indium sesquioxide (C2/m) by GLLB-SC => calculated band gap 2.75 eV; vs experiment: In2O3 (Ia-3): band gap 2.8 eV (indirect)
tungsten(III) fluoride (C2/m), +2.4% biaxial strain in (001), no Poisson relaxation by TM => calculated band gap 0.59 eV
aluminium oxide (R3m), biaxial ε_∥ = +3%, (0001) plane by N12-SX => calculated band gap 5.99 eV; vs experiment: unstrained Al2O3 (α (sapphire), R-3c): band gap 8.8 eV
K2CaH3F (Immm), +1% biaxial strain in (001), no Poisson relaxation by WC => calculated band gap 3.15 eV
ErCoZn (Imma) by PBEsol => calculated band gap 0.00 eV
LuScAs2O8 (I-4m2) by HSE06 => calculated band gap 6.02 eV
SrLaAl2Si2 (P-3m1) by r2SCAN => calculated band gap 0.00 eV
CdB2O4 (Cccm) by PBEsol0+SOC => calculated band gap 5.56 eV
TiVAlN (P-6m2), keeping the TiTaAlN lattice by HSE06 => calculated band gap 0.00 eV
ordered Sc0.75Al0.25N (Cmmm) by HSE06 => calculated band gap 1.33 eV
TaPtRhZn (I-4m2) by HSE06 => calculated band gap 0.00 eV
RaSrSTe (R3m), +2% uniaxial deformation along [0001] by B3LYP => calculated band gap 2.95 eV
Ni2CuGa (P4/mmm), +6.75% shear strain between [110] and [001] by PBEsol => calculated band gap 0.00 eV
Al3Ni2 (Immm), biaxial ε_∥ = +2%, (100) plane by r2SCAN+rVV10 => calculated band gap 0.00 eV
VFeF6 (R-3), -1% biaxial strain in the (0001) plane by HSE12 (remark: doubtful) => calculated band gap 3.52 eV
LiAgGa2Te4 (I-4), +2.4% uniaxial strain along [110] by PBEsol+D3(BJ) => calculated band gap 0.97 eV